crystal  symmetry  system  functional  result
K3Au3As2  P-3m1  -  r2SCAN+rVV10  volume 35 Å³ per atom
LiAlSnO4  Imma  -  r2SCAN meta-GGA  volume 10 Å³ per atom
doped Si layer (d = 35 nm, N_As = 4×10²⁰ cm⁻³) on a substrate with N_B = 4×10¹⁸ cm⁻³ after t = 0.001 s at T = 1220 °C  -  -  VASP (r2SCAN) with the Fermi model  amount of drive-in 1.55 nm; sheet resistance (R_sh) 196 Ω/sq; slope of the dopant profile at the junction 0.436 nm/decade; active surface doping concentration 17.5 10¹⁹ cm⁻³
TlBiO2  C2/c  -  r2SCAN meta-GGA  calculated minimum direct band gap 2.62 eV
CsCu2S2  I4/mmm  -  DFT (PBE)  volume 22 Å³ per atom
Hf5GaSn3  P6_3/mcm  O interstitial (O_i)  r2SCAN meta-GGA  binding energy E_b of one inserted O atom 2.79 eV; volume change on inserting one O atom 12.3 Å3; Δμ_tot of the cell upon incorporation of a single O atom 0.00 μ_B
Mg3PdGe4O12  P1  -  r2SCAN meta-GGA  ρ 5.43 g/cc; energy relative to competing phases 82 meV/atom; cohesive energy 4.95 eV/atom
LiBa2CaBiI4  Cmc2_1  -  r2SCAN meta-GGA  heat of formation -1.7 eV/atom
MoNi2P3  P-3m1  -  r2SCAN meta-GGA  ρ 6.51 g/cc; energy relative to competing phases 28 meV/atom; cohesive energy 4.73 eV/atom; DOS at E_F 0.29 per eV per atom
Cd3Zn2S5  C2  -  r2SCAN+rVV10  calculated bandgap energy 1.9 eV
Cs3As5O9  P31m  Ge substitutional on As (Ge_As)  the study of a defect (r2SCAN, against HSE06's band edges)  defect formation energy for a midgap Fermi level, minimized over the allowed atomic chemical potentials 0.79 eV
SiO2: α-quartz with 1 C and 2 H added, in charge state +2, structure 0f3d4d  -  -  Ours   (PBEsol)  relative energy (starting structure = 0) -3.96 eV